Calculated properties

Task: estimate the HSE06 hybrid DFT result for a Si atom (bonded to 3 O at 1.60 to 1.66 Å and 1 C at 2.03 Å; 1.2 Å from the defect's centre; 1.1 Å into the amorphous SiO2 from the interface at the C face (000-1) of 4H-SiC) at an O vacancy (charge 0; 0.7 Å into the amorphous SiO2 from the interface at the C face (000-1) of 4H-SiC) in a stack of SiO2 on polar 4H-SiC surfaces (remark: one small model of the interface).
Answer: ground-state IAO charge of Si 1.62 e